Within HSE06, CuGa5O8 (F-43m) is found to have an energy of formation of -1.7 eV per atom. Ba₂NbO₉P₂F (No. 4) was studied in r2SCAN, where its energy of formation equals -3.1 eV per atom. Within r2SCAN+rVV10, NiSr₂H₅ (No. 107) is found to have an energy of formation of -0.5 eV per atom. Within r2SCAN, In6ReO12 (R-3) is found to have an energy of formation of -1.8 eV per atom.